First-principles data

orthorhombic Rb₂PdF₃Cl (space group Amm2)
functional: SevenNet-l3i5 (machine-learned potential)
formation energy: -1.99 eV per atom

cubic Rb₂NaAlH₆ (space group Fm-3m)
functional: PBEsol
formation energy: -0.28 eV per atom

PbSi4O9 (space group C2)
functional: r2SCAN+rVV10
formation energy: -2.78 eV per atom

rhombohedral Ca₂Rh₃As (space group R-3m)
functional: LDA
remark: doubtful: it includes the strain energy of another functional's geometry
formation energy: -0.69 eV per atom

orthorhombic MgSi₂O₅ (space group Cmcm)
functional: PBEsol
formation energy: -2.68 eV per atom

trigonal CuAlS₂ (space group P3m1)
functional: r2SCAN+D4
remark: doubtful: it includes the strain energy of another functional's geometry
formation energy: -0.89 eV per atom

tetragonal SrCaLa₂Au (space group P4/mmm)
functional: PBEsol
formation energy: -0.16 eV per atom

monoclinic Be₂SnGeP₂As₂ (space group C2)
functional: AM05
remark: doubtful: it includes the strain energy of another functional's geometry
formation energy: -0.17 eV per atom

tetragonal PdPb₂ (space group I4/mcm)
functional: PET-MAD-S 1.6 (machine-learned potential)
formation energy: -0.23 eV per atom

tetragonal Na₂PbOTe (space group P4/mmm)
functional: PBEsol
formation energy: -1.00 eV per atom

cubic LaSn₂ (space group Fd-3m)
functional: HSE06
formation energy: -0.49 eV per atom

GaBiS2 (space group P2/c)
functional: SCAN
remark: doubtful: it includes the strain energy of another functional's geometry
formation energy: -0.47 eV per atom

In3Al2NP4 (space group Imm2)
functional: HSE06
remark: doubtful: it includes the strain energy of another functional's geometry
formation energy: -0.44 eV per atom

hexagonal NaZnAs (space group P-6m2)
functional: PBEsol
formation energy: -0.34 eV per atom

tetragonal Hf₂RhAu (space group P4/mmm)
functional: r2SCAN
formation energy: -0.65 eV per atom

monoclinic LiVO₃ (space group Cm)
functional: RPA@r2SCAN
remark: doubtful: it includes the strain energy of another functional's geometry
formation energy: -2.34 eV per atom

CaMn2Sn2 (space group I4/mmm)
functional: r2SCAN
formation energy: -0.35 eV per atom

TlLiCa3O4 (space group Cm)
functional: r2SCAN
formation energy: -2.40 eV per atom

tetragonal AgZn₂GaTe₄ (space group I-42m)
functional: MACE-MPA-0 (machine-learned potential)
formation energy: -0.40 eV per atom

hexagonal ScPdGa (space group P-6m2)
functional: r2SCAN
formation energy: -0.86 eV per atom

cubic LiPtAl₂ (space group Fm-3m)
functional: PBEsol
formation energy: -0.84 eV per atom

orthorhombic NbTaWMo (space group Pmmm)
functional: PET-MAD-S 1.6 (machine-learned potential)
formation energy: -0.09 eV per atom

orthorhombic Li₅AgH₄At₂ (space group C222)
functional: optB86b-vdW
formation energy: -0.49 eV per atom

cubic YCu₄Ag (space group F-43m)
functional: r2SCAN
formation energy: -0.23 eV per atom

Ga3B2As4Sb (space group R3m)
functional: PBEsol+D3(BJ)-ATM
formation energy: 0.11 eV per atom

orthorhombic NaIn₂Br₃ (space group Immm)
functional: PET-MAD-S 1.6 (machine-learned potential)
formation energy: -1.16 eV per atom

Li2CdSnS3Se (space group Cm)
functional: PBEsol
formation energy: -0.84 eV per atom

orthorhombic ZnSi (space group Pnma)
functional: HSE06
remark: doubtful: it includes the strain energy of another functional's geometry
formation energy: 0.31 eV per atom

cubic SrCuP (space group F-43m)
functional: MACE-MPA-0+D3(BJ) (machine-learned potential)
formation energy: -0.33 eV per atom

tetragonal Sn₂MnO₄ (space group P4₂/mbc)
functional: r2SCAN
remark: not the ground state
formation energy: -1.65 eV per atom

hexagonal Nb₄InSiC₂ (space group P-6m2)
functional: WC
remark: doubtful: it includes the strain energy of another functional's geometry
formation energy: -0.58 eV per atom

rhombohedral Zr₃C₂ (space group R-3c)
functional: PBEsol
formation energy: -0.70 eV per atom